Simulation summary

| crystal | symmetry | case | functional | remark | result | observed |
|---|---|---|---|---|---|---|
| Mg2HfIn3 | Cmmm | (131)-oriented surface | r2SCAN | - | E_surf 0.8 J m⁻² | - |
| V5GeSi2 | I4/mcm | (100)-oriented surface | PBEsol | - | E_surf 2.8 J m⁻² | - |
| Ga2GeTe | I-42d | (110)-oriented surface | r2SCAN+rVV10 | - | electron affinity at the semilocal level 4.03 eV; ionization energy (IE) calculated with a semilocal XC functional 4.80 eV | - |
| CsDyS2 | R-3m | - | HSE06 | 4f levels left out | computed band gap 3.0 eV | - |
| In32SiP31 | P-43m | - | r2SCAN+rVV10 | - | volumetric mass density 4.73 g/cm^3; E_hull (compound itself excluded from the hull) 21 meV atom⁻¹; cohesive energy Ec 3.44 eV/atom; total density of states (TDOS) at EF 0.16 per eV per atom | - |
| BiCu8In7Se8S8 | C2 | (22-1)-oriented surface | r2SCAN | - | E_surf 0.4 J m⁻² | - |
| MgZn2Te3 | Imm2 | (312)-oriented surface | r2SCAN+rVV10 | - | E_surf 0.4 J m⁻² | - |
| BaLu2Se4 | Pnma | - | HSE06 | - | computed minimum direct band gap 2.13 eV; computed band gap with SOC 2.01 eV | - |
| Zr7N8 | P-1 | - | r2SCAN | - | volumetric mass density 6.57 g/cm^3; E_hull (compound itself excluded from the hull) 3 meV atom⁻¹; cohesive energy Ec 7.09 eV/atom; total density of states (TDOS) at EF 0.23 per eV per atom | - |
| Tm4GeSe3 | I4/mmm | - | r2SCAN+rVV10 | - | bulk modulus B0 89 GPa | - |
| Lu12TaSb3O28 | C2/m | (101)-oriented surface | r2SCAN | - | valence band maximum below the vacuum level 6.1 eV | - |
| TbCu4Ag | F-43m | - | r2SCAN | - | bulk modulus B0 120 GPa | - |
| CdZnGe2P4 | I-4 | - | r2SCAN+rVV10 | - | volumetric mass density 4.43 g/cm^3; E_hull (compound itself excluded from the hull) 12 meV atom⁻¹; cohesive energy Ec 3.37 eV/atom | - |
| Ca5LaPd6 | Cmmm | - | r2SCAN | - | formation energy from the elements -0.7 eV/atom | - |
| chalcopyrite MgSiP2 | I-42d | - | TASK | - | computed band gap 2.2 eV | band gap 2.03 eV (chalcopyrite) |
| IrCu3 | R-3m | - | r2SCAN | - | average surface energy of the equilibrium crystal shape 1.873 J m⁻²; equilibrium morphology flatness 1; Wulff shape elongation 1; sphericity Ψ of the equilibrium particle shape 0.93; nanoparticle formation energy (size 5 nm) 0.241 eV/atom | - |